Computed values

r²SCAN predicts that BaPt2P2 (P4/nmm) has an absorption of a small sphere in water (400 to 700 nm) of 22 μm²/μm³ and an absorption of a small sphere in water (700 to 1350 nm) of 7.7 μm²/μm³.

r²SCAN gives the titanium gallium carbide Ti3GaC (Cmcm, No. 63) an absorption of a small sphere in water (400 to 700 nm) of 14 μm²/μm³ and an absorption of a small sphere in water (700 to 1350 nm) of 5.6 μm²/μm³.

r²SCAN gives CrSbSe2 (R-3m, No. 166) an absorption of a small sphere in water (400 to 700 nm) of 17 μm²/μm³ and an absorption of a small sphere in water (700 to 1350 nm) of 8.2 μm²/μm³.

r²SCAN predicts that Ba2MgAg7 (P-4m2) has an absorption of a small sphere in water (400 to 700 nm) of 34 μm²/μm³ and an absorption of a small sphere in water (700 to 1350 nm) of 4.7 μm²/μm³.

r²SCAN gives Sr3AuZn intermetallic (Pmmn, No. 59) an absorption of a small sphere in water (400 to 700 nm) of 54 μm²/μm³ and an absorption of a small sphere in water (700 to 1350 nm) of 5.8 μm²/μm³.

r²SCAN predicts that Y4ZrIr5 intermetallic (P4/mmm, No. 123) has an absorption of a small sphere in water (400 to 700 nm) of 21 μm²/μm³ and an absorption of a small sphere in water (700 to 1350 nm) of 5.0 μm²/μm³.

r²SCAN gives the tantalum rhodium silicide TaRhSi (P21/m, No. 11) an absorption of a small sphere in water (400 to 700 nm) of 10 μm²/μm³ and an absorption of a small sphere in water (700 to 1350 nm) of 3.2 μm²/μm³.

r²SCAN predicts that the barium palladium germanide Ba2PdGe6 (P-3m1, No. 164) has an absorption of a small sphere in water (400 to 700 nm) of 15 μm²/μm³ and an absorption of a small sphere in water (700 to 1350 nm) of 4.5 μm²/μm³.

r²SCAN predicts that Ni2RhZn4 intermetallic (I4/mmm, No. 139) has an absorption of a small sphere in water (400 to 700 nm) of 24 μm²/μm³ and an absorption of a small sphere in water (700 to 1350 nm) of 4.3 μm²/μm³.

r²SCAN gives La2Rh2Zn (C2/c) an absorption of a small sphere in water (400 to 700 nm) of 13 μm²/μm³ and an absorption of a small sphere in water (700 to 1350 nm) of 5.6 μm²/μm³.

r²SCAN predicts that RhPd5 intermetallic (P4/mmm, No. 123) has an absorption of a small sphere in water (400 to 700 nm) of 13 μm²/μm³ and an absorption of a small sphere in water (700 to 1350 nm) of 2.7 μm²/μm³.

r²SCAN gives Y2Rh2Al intermetallic (C2/c, No. 15) an absorption of a small sphere in water (400 to 700 nm) of 16 μm²/μm³ and an absorption of a small sphere in water (700 to 1350 nm) of 5.3 μm²/μm³.

r²SCAN predicts that Pd6PtZn (P4/mmm) has an absorption of a small sphere in water (400 to 700 nm) of 17 μm²/μm³ and an absorption of a small sphere in water (700 to 1350 nm) of 3.1 μm²/μm³.

r²SCAN gives RuRhAl2 intermetallic (P4/mmm, No. 123) an absorption of a small sphere in water (400 to 700 nm) of 20 μm²/μm³ and an absorption of a small sphere in water (700 to 1350 nm) of 9.1 μm²/μm³.

r²SCAN predicts that the tungsten iridium boride W2Ir3B5 (Imm2, No. 44) has an absorption of a small sphere in water (400 to 700 nm) of 11 μm²/μm³ and an absorption of a small sphere in water (700 to 1350 nm) of 4.4 μm²/μm³.

r²SCAN gives the thorium titanium silicide ThTiSi3 (P63/mmc, No. 194) an absorption of a small sphere in water (400 to 700 nm) of 11 μm²/μm³ and an absorption of a small sphere in water (700 to 1350 nm) of 4.4 μm²/μm³.